## Ca-Mg-Y compound Ca5Mg4Y in P4/mmm, No. 123
vdW-DF3-opt1 results
density of electronic states g(E) within roughly 0.2 eV on either side of the Fermi level: 1.202 states/eV per atom

## AuZn5 in P-62m, (10-10) surface, 12.4 Å film
vdW-DF2 results
density of electronic states g(E) within roughly 0.2 eV on either side of the Fermi level: 0.293 states/eV per atom

## MnIr3 in Pm-3m, (111) surface, 8.7 Å film
LDA results
density of electronic states g(E) within roughly 0.2 eV on either side of the Fermi level: 1.218 states/eV per atom
spin polarization near the Fermi level: 11.73 %
highest spin magnetic moment among all atomic sites: 3.113 Bohr magnetons

## Nb2WMo6 in C2/m, (110) surface, 8.4 Å film
BEEF-vdW results
density of electronic states g(E) within roughly 0.2 eV on either side of the Fermi level: 0.922 states/eV per atom

## AsHf2SiTe2 in P-4m2, No. 115, two-dimensional crystal, 1 layer
rVV10 results
density of electronic states g(E) within roughly 0.2 eV on either side of the Fermi level: 0.230 states/eV per atom

## Ca3NiIn3Ge2 (calcium nickel indium germanide) in P-62m, No. 189, (10-10) face, 18.9 Å film
PBEsol results
density of electronic states g(E) within roughly 0.2 eV on either side of the Fermi level: 0.465 states/eV per atom

## In2PSb in P2_1/m, No. 11
r²SCAN+D3(BJ) results
density of electronic states g(E) within roughly 0.2 eV on either side of the Fermi level: 0.371 states/eV per atom

## Sc2HfP2 in P4/mbm, (100) surface, 13.8 Å film
PBEsol results
density of electronic states g(E) within roughly 0.2 eV on either side of the Fermi level: 0.886 states/eV per atom